First-principles data

With r2SCAN meta-GGA, we obtain for a Zn atom (bonded to 5 O; 3.99 Å from the defect) at an O vacancy (charge 0; the missing O was bonded to 1 In, 1 Ga and 1 Zn; nearest metals Ga at 1.5 Å, Zn at 1.8 Å, In at 1.8 Å, In at 3.4 Å and Zn at 3.4 Å) in amorphous InGaZnO4 quenched at 3 K/ps (remark: not checked against measurements; a learned potential made the glass; with the core hole its sign may differ) an initial-state Zn 1s binding-energy shift (relative to its element's mean in the defect-free film) of -0.48 eV and an initial-state Zn 1s binding-energy shift (relative to the same atom without the defect) of 0.14 eV. Calculations on substitutional C on the O site in alpha-quartz SiO2 (P3_221) (charge +1, spin 1/2, about C1 symmetry, nucleus: C with 1 O at 1.38 Å and 2 Si at 1.84 to 1.85 Å, part of the defect and with the most spin) with HSE06 hybrid DFT (remark: this charge is never the stable one) yield an isotropic ¹³C hyperfine coupling a of 109 MHz, an axial ¹³C hyperfine coupling b (A∥ = a + 2b) of 67.5 MHz, a net spin on the atom (in its Voronoi cell) of 0.723 electrons, a net s spin on the atom (in its PAW sphere) of 0.028 electrons and a net p spin on the atom (in its PAW sphere) of 0.359 electrons.